| Compound | Case | Method | Remark | Result |
|---|---|---|---|---|
| a free-standing (100) film of 6 cation layers cut from antipolar orthorhombic (Pbca) ZrO2 | indexed on a 10.1 × 5.3 × 5.1 Å cell, with 3 H2O taken up on each face per 27 Å² cell | one-shot HSE06 on r2SCAN+rVV10 orbitals and geometries | not checked against measurements; some molecules are loosely bound and turn easily; sensitive to the arrangement of H; the k-mesh can miss a band edge | IP (average of both sides) 7.26 eV; E$_{ea}$ averaged over the two sides 1.56 eV; calculated E$_{gap}$ (counting any surface states) 5.70 eV |
| a free-standing (100) film of 6 cation layers cut from monoclinic (P21/c) HfO2 | with 2 HF taken up on each face per 27 Å² cell | HSE06 on r2SCAN+rVV10 geometries | this method missed its lab check; sensitive to the arrangement of H; the k-mesh can miss a band edge | ionisation potential from the bulk valence band maximum averaged over the two faces 8.79 eV |
| M-phase (P21/c) Hf$_{0.5}$Zr$_{0.5}$O$_{2}$ (110) film with 8 layers of metal ions and vacuum on both sides | ordered in alternate Hf and Zr planes, both in-plane lattice constants strained by -1.5%, zero adsorbate coverage | one-shot HSE06 on r2SCAN+rVV10 orbitals and geometries | not checked against measurements; the k-mesh can miss a band edge | IP (surface with the higher vacuum level) 6.66 eV; ionization energy of the surface with the lower vacuum level 6.61 eV; electron affinity E$_{ea}$ of the termination with the higher vacuum energy 1.47 eV; electron affinity of the surface with the lower vacuum level 1.42 eV; calculated E$_{gap}$ (counting any surface states) 5.19 eV |